DFT results

According to scalar-relativistic PBE0, the isolated neutral Fe–Lu diatomic system (lowest electronic state found, relative to the separate atoms) (remark: not checked against measurements) has an interaction energy (0.3 Å apart) of 10123.6 eV, an interaction energy (0.35 Å apart) of 6711.7 eV, an interaction energy (0.4 Å apart) of 4528.9 eV, an interaction energy (0.45 Å apart) of 3131.7 eV, an interaction energy (0.5 Å apart) of 2225.6 eV and an interaction energy (0.6 Å apart) of 1190.8 eV.

At the scalar-relativistic Hartree-Fock level, an isolated pair of neutral O and Nb atoms (lowest electronic state found, relative to the separate atoms) (remark: not checked against measurements) shows an interaction energy (1 Å apart) of 37.15 eV, an interaction energy (1.1 Å apart) of 19.63 eV, an interaction energy (1.2 Å apart) of 9.261 eV, an interaction energy (1.3 Å apart) of 3.040 eV and an interaction energy (1.4 Å apart) of -0.607 eV.

At the scalar-relativistic ωB97M-V level, an isolated pair of neutral Fe and Rb atoms (lowest electronic state found, relative to the separate atoms) (remark: not checked against measurements) shows an interaction energy (2 Å apart) of 1.926 eV, an interaction energy (2.2 Å apart) of 0.828 eV, an interaction energy (2.4 Å apart) of 0.223 eV and an interaction energy (2.6 Å apart) of -0.126 eV.

According to scalar-relativistic CCSD(T), the isolated neutral Kr–Lu diatomic system (lowest electronic state found, relative to the separate atoms) (remark: not checked against measurements; less sure, as one determinant describes the pair poorly) has an interaction energy (3 Å apart) of 0.326 eV, an interaction energy (3.25 Å apart) of 0.176 eV and an interaction energy (3.5 Å apart) of 0.095 eV.

At the scalar-relativistic CCSD(T) level, the isolated neutral C–Bi diatomic system (lowest electronic state found, relative to the separate atoms) (remark: not checked against measurements; lacks spin-orbit coupling, which matters here) shows an interaction energy (1.4 Å apart) of 7.816 eV, an interaction energy (1.5 Å apart) of 3.139 eV, an interaction energy (1.6 Å apart) of 0.239 eV, an interaction energy (1.8 Å apart) of -2.343 eV and an interaction energy (2 Å apart) of -2.725 eV.

According to scalar-relativistic PBE0, an isolated O⁰–O⁰ atom pair (lowest electronic state found, relative to the separate atoms) (remark: not checked against measurements) has an interaction energy (0.07 Å apart) of 8410.3 eV, an interaction energy (0.1 Å apart) of 5021.1 eV, an interaction energy (0.125 Å apart) of 3523.2 eV, an interaction energy (0.15 Å apart) of 2581.5 eV, an interaction energy (0.2 Å apart) of 1524.2 eV and an interaction energy (0.25 Å apart) of 993.7 eV.

At the scalar-relativistic r²SCAN level, the isolated neutral B–Zn diatomic system (lowest electronic state found, relative to the separate atoms) (remark: not checked against measurements) shows an interaction energy (0.35 Å apart) of 851.8 eV, an interaction energy (0.4 Å apart) of 615.4 eV, an interaction energy (0.45 Å apart) of 451.3 eV, an interaction energy (0.5 Å apart) of 331.8 eV, an interaction energy (0.6 Å apart) of 179.8 eV and an interaction energy (0.7 Å apart) of 102.1 eV.

According to scalar-relativistic LDA, the isolated neutral Li–Ba diatomic system (lowest electronic state found, relative to the separate atoms) (remark: not checked against measurements) has an interaction energy (1.4 Å apart) of 11.45 eV, an interaction energy (1.5 Å apart) of 8.072 eV, an interaction energy (1.6 Å apart) of 5.729 eV, an interaction energy (1.8 Å apart) of 3.019 eV, an interaction energy (2 Å apart) of 1.752 eV and an interaction energy (2.2 Å apart) of 1.135 eV.

At the scalar-relativistic Hartree-Fock level, the isolated neutral Na–Rb diatomic system (lowest electronic state found, relative to the separate atoms) (remark: not checked against measurements) shows an interaction energy (1.1 Å apart) of 58.66 eV, an interaction energy (1.2 Å apart) of 42.32 eV, an interaction energy (1.3 Å apart) of 30.54 eV, an interaction energy (1.4 Å apart) of 21.97 eV, an interaction energy (1.5 Å apart) of 15.81 eV and an interaction energy (1.6 Å apart) of 11.44 eV.

At the scalar-relativistic r²SCAN level, the isolated neutral As–Sb diatomic system (lowest electronic state found, relative to the separate atoms) (remark: not checked against measurements) shows an interaction energy (2.2 Å apart) of -3.102 eV.

According to scalar-relativistic Hartree-Fock, an isolated pair of neutral Al and La atoms (lowest electronic state found, relative to the separate atoms) (remark: not checked against measurements) has an interaction energy (0.25 Å apart) of 7739.7 eV, an interaction energy (0.3 Å apart) of 5152.1 eV, an interaction energy (0.35 Å apart) of 3526.9 eV, an interaction energy (0.4 Å apart) of 2468.7 eV, an interaction energy (0.45 Å apart) of 1784.6 eV and an interaction energy (0.5 Å apart) of 1332.8 eV.

At the scalar-relativistic r²SCAN level, an isolated pair of neutral Rb and Sn atoms (lowest electronic state found, relative to the separate atoms) (remark: not checked against measurements) shows an interaction energy (2.2 Å apart) of 2.887 eV, an interaction energy (2.4 Å apart) of 0.999 eV, an interaction energy (2.6 Å apart) of -0.260 eV and an interaction energy (2.8 Å apart) of -0.984 eV.

According to scalar-relativistic ωB97M-V, the isolated neutral Zn–Ir diatomic system (lowest electronic state found, relative to the separate atoms) (remark: not checked against measurements) has an interaction energy (0.8 Å apart) of 455.2 eV and an interaction energy (0.9 Å apart) of 273.5 eV.

According to scalar-relativistic r²SCAN, the isolated neutral O–Cu diatomic system (lowest electronic state found, relative to the separate atoms) (remark: not checked against measurements) has an interaction energy (0.9 Å apart) of 44.62 eV, an interaction energy (1 Å apart) of 24.96 eV, an interaction energy (1.1 Å apart) of 12.74 eV, an interaction energy (1.2 Å apart) of 5.261 eV, an interaction energy (1.3 Å apart) of 0.909 eV and an interaction energy (1.4 Å apart) of -1.490 eV.

At the scalar-relativistic r²SCAN level, the isolated neutral Fe–Zr diatomic system (lowest electronic state found, relative to the separate atoms) (remark: not checked against measurements; r2SCAN's free Zr atom has a configuration that isn't the lowest in CCSD(T)) shows an interaction energy (0.9 Å apart) of 163.0 eV, an interaction energy (1 Å apart) of 93.55 eV, an interaction energy (1.1 Å apart) of 53.43 eV, an interaction energy (1.2 Å apart) of 29.37 eV, an interaction energy (1.3 Å apart) of 14.82 eV and an interaction energy (1.4 Å apart) of 6.223 eV.

At the scalar-relativistic MP2 level, an isolated pair of neutral Ca and Cr atoms (lowest electronic state found, relative to the separate atoms) (remark: not checked against measurements) shows an interaction energy (0.25 Å apart) of 5734.7 eV, an interaction energy (0.3 Å apart) of 3742.1 eV, an interaction energy (0.35 Å apart) of 2518.3 eV, an interaction energy (0.4 Å apart) of 1751.0 eV, an interaction energy (0.45 Å apart) of 1262.0 eV and an interaction energy (0.5 Å apart) of 939.6 eV.

According to scalar-relativistic Hartree-Fock, the isolated neutral Rh–Pb diatomic system (lowest electronic state found, relative to the separate atoms) (remark: not checked against measurements; lacks spin-orbit coupling, which matters here) has an interaction energy (1.8 Å apart) of 11.10 eV, an interaction energy (2 Å apart) of 4.484 eV, an interaction energy (2.2 Å apart) of 1.643 eV and an interaction energy (2.4 Å apart) of 0.402 eV.

At the scalar-relativistic PBE0 level, the isolated neutral Rb–W diatomic system (lowest electronic state found, relative to the separate atoms) (remark: not checked against measurements; lacks spin-orbit coupling, which matters here) shows an interaction energy (1.1 Å apart) of 146.5 eV, an interaction energy (1.2 Å apart) of 96.14 eV, an interaction energy (1.3 Å apart) of 63.80 eV, an interaction energy (1.4 Å apart) of 42.66 eV, an interaction energy (1.5 Å apart) of 28.76 eV and an interaction energy (1.6 Å apart) of 19.32 eV.

At the scalar-relativistic Hartree-Fock level, the isolated neutral Mn–Sb diatomic system (lowest electronic state found, relative to the separate atoms) (remark: not checked against measurements) shows an interaction energy (1.3 Å apart) of 52.10 eV, an interaction energy (1.4 Å apart) of 35.37 eV, an interaction energy (1.5 Å apart) of 24.48 eV, an interaction energy (1.6 Å apart) of 17.24 eV, an interaction energy (1.8 Å apart) of 8.562 eV and an interaction energy (2 Å apart) of 4.026 eV.

At the scalar-relativistic MP2 level, an isolated pair of neutral Be and K atoms (lowest electronic state found, relative to the separate atoms) (remark: not checked against measurements) shows an interaction energy (0.7 Å apart) of 103.2 eV, an interaction energy (0.8 Å apart) of 69.47 eV, an interaction energy (0.9 Å apart) of 46.34 eV, an interaction energy (1 Å apart) of 31.07 eV, an interaction energy (1.1 Å apart) of 21.25 eV and an interaction energy (1.2 Å apart) of 15.02 eV.

At the scalar-relativistic Hartree-Fock level, the isolated neutral Si–Bi diatomic system (lowest electronic state found, relative to the separate atoms) (remark: not checked against measurements) shows an interaction energy (0.6 Å apart) of 988.2 eV, an interaction energy (0.7 Å apart) of 601.8 eV, an interaction energy (0.8 Å apart) of 371.3 eV and an interaction energy (0.9 Å apart) of 231.9 eV.

According to scalar-relativistic MP2, the isolated neutral Li–Br diatomic system (lowest electronic state found, relative to the separate atoms) (remark: not checked against measurements; less sure, as one determinant describes the pair poorly) has an interaction energy (0.125 Å apart) of 5119.5 eV and an interaction energy (0.15 Å apart) of 3708.9 eV.

According to scalar-relativistic r²SCAN, an isolated pair of neutral Kr and Cs atoms (lowest electronic state found, relative to the separate atoms) (remark: not checked against measurements) has an interaction energy (1.3 Å apart) of 93.33 eV, an interaction energy (1.4 Å apart) of 68.19 eV, an interaction energy (1.5 Å apart) of 50.32 eV, an interaction energy (1.6 Å apart) of 37.16 eV, an interaction energy (1.8 Å apart) of 20.42 eV and an interaction energy (2 Å apart) of 11.26 eV.

According to scalar-relativistic MP2, the isolated neutral Ne–Si diatomic system (lowest electronic state found, relative to the separate atoms) (remark: not checked against measurements) has an interaction energy (0.8 Å apart) of 86.16 eV, an interaction energy (0.9 Å apart) of 50.51 eV, an interaction energy (1 Å apart) of 30.28 eV, an interaction energy (1.1 Å apart) of 18.64 eV, an interaction energy (1.2 Å apart) of 11.82 eV and an interaction energy (1.3 Å apart) of 7.740 eV.